DFT results

Calculations on the (11-20) surface plane of LiCrSe<sub>2</sub> (R-3m, #166) (3.7 Å film) with PBEsol yield a highest spin magnetic moment among all atomic sites of 2.830 μ_B.
Calculations on the (10-10) surface of CoSb2O6 (P-31m) (9.0 Å film) with HSE06 (remark: not the ground state) yield a highest spin magnetic moment among all atomic sites of 2.780 μ_B.
Calculations on RbCaVCl<sub>6</sub> (P312, #149) with PBEsol yield a highest spin magnetic moment among all atomic sites of 1.845 μ_B.
Calculations on SrMnF5 (C2/c) with r2SCAN (remark: not the ground state) yield a highest spin magnetic moment among all atomic sites of 3.409 μ_B.
With HSE06, we obtain for the (110) surface of Ag2PdCoF6 (P-1) (12.8 Å film) a highest spin magnetic moment among all atomic sites of 3.260 μ_B.
With r2SCAN+rVV10, we obtain for the (010) surface plane of Ta<sub>2</sub>VO<sub>6</sub> (C2/m, #12) (5.6 Å film) a highest spin magnetic moment among all atomic sites of 2.343 μ_B.
With HISS, we obtain for praseodymium oxyiodide (Cmme, #67) a highest spin magnetic moment among all atomic sites of 1.913 μ_B.
With LDA+U, we obtain for a neutral I-on-Li antisite in LiNi2IO6 (R3) (40-atom cell) a highest spin magnetic moment among all atomic sites of 1.721 μ_B.
With r2SCAN, we obtain for FeMn<sub>2</sub>S<sub>4</sub> (Cm, #8) a highest spin magnetic moment among all atomic sites of 3.862 μ_B.
Calculations on TiNi<sub>7</sub> (Fm-3m, #225) with HISS yield a highest spin magnetic moment among all atomic sites of 1.245 μ_B.
Calculations on La<sub>4</sub>FeCo<sub>3</sub>Sn<sub>4</sub>N<sub>4</sub> (I-42m, #121) with HSE06 (remark: doubtful) yield a highest spin magnetic moment among all atomic sites of 2.877 μ_B.
With BEEF-vdW, we obtain for a neutral vacant Ga site in Mg<sub>3</sub>GaAlN<sub>4</sub> (Cc, #9) (36-atom cell) a highest spin magnetic moment among all atomic sites of 0.294 μ_B.
Calculations on a 2D form of Mn<sub>2</sub>GeBr<sub>6</sub> (C2/m, #12) (1 layer) with rMS-RPBEl yield a highest spin magnetic moment among all atomic sites of 4.521 μ_B.
With r2SCAN, we obtain for the (110) surface of UTi2O6 (C2/m) (10.3 Å film) a highest spin magnetic moment among all atomic sites of 1.658 μ_B.
With PBEsol, we obtain for CsRb<sub>2</sub>CrF<sub>6</sub> (Fm-3m, #225) a highest spin magnetic moment among all atomic sites of 2.496 μ_B.
Calculations on Mn2Ta2O7 (C2/m) with PBEsol (remark: not the ground state) yield a highest spin magnetic moment among all atomic sites of 4.162 μ_B.
Calculations on a (001) film of AgNiO2 (about 7 Å thick (on the ordered crystal's own axes), with Na for the outermost Ag) with r2SCAN yield a highest spin magnetic moment among all atomic sites of 0.939 μ_B.
With r2SCAN, we obtain for Cs<sub>4</sub>IrO<sub>4</sub> (C2/m, #12) a highest spin magnetic moment among all atomic sites of 1.671 μ_B.
With r2SCAN+rVV10, we obtain for the (10-10) surface of FrMnBr3 (P63/mmc) (6.6 Å film) (remark: not the ground state) a highest spin magnetic moment among all atomic sites of 4.604 μ_B.
With HSE06, we obtain for Fe<sub>7</sub>Pt (Im-3m, #229) a highest spin magnetic moment among all atomic sites of 3.182 μ_B.
With sX-LDA, we obtain for Ba<sub>2</sub>SrIrO<sub>6</sub> (C2/m, #12) a highest spin magnetic moment among all atomic sites of 1.837 μ_B.
With PBEsol+SOC, we obtain for Tl<sub>2</sub>MnBr<sub>4</sub>Cl<sub>2</sub> (I4/mmm, #139) a highest spin magnetic moment among all atomic sites of 2.859 μ_B and a magnitude of the largest atomic orbital magnetic moment of 0.061 μ_B.
With DD-RSH-CAM, we obtain for a neutral vacant O site (site 1 of 3) in nickel metasilicate (C2/c, #15) (40-atom cell) a highest spin magnetic moment among all atomic sites of 1.861 μ_B.
With r2SCAN, we obtain for a neutral Nb vacancy (4-fold site) in MgTiNb2O8 (C2) (24-atom cell) (remark: doubtful) a highest spin magnetic moment among all atomic sites of 1.177 μ_B.
With CAM-B3LYP, we obtain for Nb-site Mo in NbOBrI<sub>2</sub> (C2/m, #12) (1 in 6) (remark: doubtful: the result may have an error that comes from the set-up or the analysis) a highest spin magnetic moment among all atomic sites of 0.567 μ_B.
With PBEsol, we obtain for Fe substituting for Ge (site 1 of 2) in YGe2NbO8 (I-4m2) (1 in 6) a highest spin magnetic moment among all atomic sites of 2.936 μ_B.
Calculations on FeBi<sub>2</sub>F<sub>8</sub> (C2/m, #12) with HSE06 yield a highest spin magnetic moment among all atomic sites of 3.595 μ_B.
Calculations on MnB<sub>2</sub>TiO<sub>6</sub> (R-3, #148) with r2SCAN yield a highest spin magnetic moment among all atomic sites of 4.407 μ_B.
Calculations on the (001) surface of ThCrS3 (Pnma) (5.8 Å film) with HISS (remark: not the ground state) yield a highest spin magnetic moment among all atomic sites of 3.428 μ_B.
With r2SCAN, we obtain for Eu<sub>2</sub>CN<sub>2</sub>Cl<sub>2</sub> (C2/m, #12) a highest spin magnetic moment among all atomic sites of 6.850 μ_B.
Calculations on the (110) surface of MnFe2Ni (P4mm) (3.4 Å film) with PBEsol yield a highest spin magnetic moment among all atomic sites of 3.554 μ_B.
With HSE06, we obtain for YHo<sub>2</sub>Cs<sub>3</sub>Se<sub>6</sub> (C2/m, #12) (remark: not the ground state) a highest spin magnetic moment among all atomic sites of 3.943 μ_B.